First-principles data

We ran rev-vdW-DF2 on CH₂CH₂I on EtCp-precovered Ir(111) (1.9 EtCp/nm²) (A = 1.61 nm²) and found that its net Bader charge on the adsorbate is -0.02 e, its work function change on adsorption is -0.11 eV and its highest harmonic wavenumber of the adsorbate is 2996 cm-1.
When HCl adsorbed on Mo(321) precovered with 7.2 Cl per nm² (1.11 nm² cell) is calculated with rev-vdW-DF2, the net Bader charge on the adsorbate is -0.01 e, the work function change on adsorption is -0.01 eV and the highest harmonic wavenumber of the adsorbate is 2755 cm-1.
We ran rev-vdW-DF2 on cyclo[C(CHCH3)CH(O)CHCHCH] adsorbed on Rh(100) and found that its net Bader charge on the adsorbate is -0.52 e, its work function change on adsorption (one adsorbate per 1.16 nm²) is -0.81 eV and its highest harmonic wavenumber of the adsorbate is 3072 cm-1.